{"compound": "4H-carborundum", "system": "Zn-on-Si substitution (Zn_Si), 4H polytype, charge 0, spin 1, on the hexagonal site of Si, about Cs symmetry, nucleus: C with 3 Si at 1.85 to 1.87 Å and 1 Zn at 2.12 Å, with the most spin", "method": "r2SCAN on HSE06 geometries", "remark": "in a test radical the isotropic part was over 25% off the all-electron value", "isotropic ¹³C hyperfine coupling a [MHz]": 30.1, "axial ¹³C hyperfine coupling b (A∥ = a + 2b) [MHz]": 18.1}